compound, symmetry, system, theory, remark, surface energy [J/m2]
(100) BaCuSi surface, P4/nmm, 6.2 Å film, r2SCAN+SOC, doubtful: it includes the strain energy of another functional's geometry, 0.66